Calculated properties

At the HSE06 level, AgSn₂ (I4/mcm) shows a formation energy of 0.1 eV/atom.

According to PET-OMat-S (machine-learned potential), MgZn₂Se₃ (Cmc2₁) has a formation energy of -0.9 eV/atom.

According to LAK, ordered WNbS₂Te₁.₅Se₀.₅ (Pm) (remark: doubtful: it includes the strain energy of another functional's geometry) has a formation energy of -0.6 eV/atom.

According to TPSS, SnSi₁₁ (P4̄m2) (remark: doubtful: it includes the strain energy of another functional's geometry) has a formation energy of 0.1 eV/atom.